Y8GeAs4S3 (R-3m, rhombohedral), V(Y)^× center (next to 3 As, 1 Ge and 2 S), pure-element reservoirs, 32-atom supercell | r2SCAN-L (remark: doubtful: it includes the strain energy of another functional's geometry) | formation enthalpy: 4.0 eV
Sc2HfZn6 (P6/mmm, hexagonal), Hf(Sc)^× center, pure-element reservoirs, 27-atom supercell | GGA-PBEsol | formation enthalpy: 0.4 eV